Calculated properties

crystal; system; method; remark; Hf 4f binding energy shift with respect to the pristine bulk [eV]; initial-state component of the hafnium 4f XPS chemical shift, referenced to the defect-free host [eV]; core-hole screening component of the hafnium 4f XPS chemical shift vs. the defect-free crystal [eV]
monoclinic HfO2; C-for-O substitution, charge +4, on the O site with 3 Hf at 2.04 to 2.14 Å, atom: Hf with 6 O at 2.07 to 2.22 Å and 1 C at 2.38 Å, 2.2 Å from the defect; r2SCAN ΔSCF; "such values missed their lab check, which had only other elements; the frozen core may make Hf's shifts 10 to 20% too large"; 0.67; 0.71; -0.04